Simulation summary

Nb2RhAu (P4/mmm)
functional: r²SCAN
reflectance at a wavelength of 450 nm: 51 %
reflectance at a wavelength of 550 nm: 64 %
reflectance at a wavelength of 633 nm: 68 %
reflectance at a wavelength of 650 nm: 68 %

La4Rh7As6 (Im-3m, no. 229)
functional: r²SCAN
reflectance at a wavelength of 450 nm: 37 %
reflectance at a wavelength of 550 nm: 46 %
reflectance at a wavelength of 633 nm: 53 %
reflectance at a wavelength of 650 nm: 54 %

CrMnCoGe (F-43m, no. 216)
functional: r²SCAN
reflectance at a wavelength of 450 nm: 50 %
reflectance at a wavelength of 550 nm: 57 %
reflectance at a wavelength of 633 nm: 54 %
reflectance at a wavelength of 650 nm: 54 %

Y3Au4Ge4 (Immm, no. 71)
functional: r²SCAN
reflectance at a wavelength of 450 nm: 51 %
reflectance at a wavelength of 550 nm: 51 %
reflectance at a wavelength of 633 nm: 50 %
reflectance at a wavelength of 650 nm: 49 %

MgPt3Cu2 (Cmmm, no. 65)
functional: r²SCAN
reflectance at a wavelength of 450 nm: 55 %
reflectance at a wavelength of 550 nm: 56 %
reflectance at a wavelength of 633 nm: 61 %
reflectance at a wavelength of 650 nm: 62 %

Pt4Cu3Ga2 (C2/m, no. 12)
functional: r²SCAN
reflectance at a wavelength of 450 nm: 49 %
reflectance at a wavelength of 550 nm: 60 %
reflectance at a wavelength of 633 nm: 65 %
reflectance at a wavelength of 650 nm: 65 %

Hf3Ag2In3 (Immm, no. 71)
functional: r²SCAN
reflectance at a wavelength of 450 nm: 52 %
reflectance at a wavelength of 550 nm: 53 %
reflectance at a wavelength of 633 nm: 55 %
reflectance at a wavelength of 650 nm: 55 %

SrPd3Sn (Imma, no. 74)
functional: r²SCAN
reflectance at a wavelength of 450 nm: 54 %
reflectance at a wavelength of 550 nm: 52 %
reflectance at a wavelength of 633 nm: 48 %
reflectance at a wavelength of 650 nm: 49 %

Ca6Pd5Ag (Cmmm)
functional: r²SCAN
reflectance at a wavelength of 450 nm: 51 %
reflectance at a wavelength of 550 nm: 69 %
reflectance at a wavelength of 633 nm: 77 %
reflectance at a wavelength of 650 nm: 78 %

Ca2Ag3Au4 (Fmmm, no. 69)
functional: r²SCAN
reflectance at a wavelength of 450 nm: 52 %
reflectance at a wavelength of 550 nm: 68 %
reflectance at a wavelength of 633 nm: 71 %
reflectance at a wavelength of 650 nm: 72 %

MoRh4Pt4 (I4/mmm)
functional: r²SCAN
reflectance at a wavelength of 450 nm: 74 %
reflectance at a wavelength of 550 nm: 76 %
reflectance at a wavelength of 633 nm: 76 %
reflectance at a wavelength of 650 nm: 76 %

TiPt2Zn (Pmmn)
functional: r²SCAN
reflectance at a wavelength of 450 nm: 51 %
reflectance at a wavelength of 550 nm: 53 %
reflectance at a wavelength of 633 nm: 56 %
reflectance at a wavelength of 650 nm: 56 %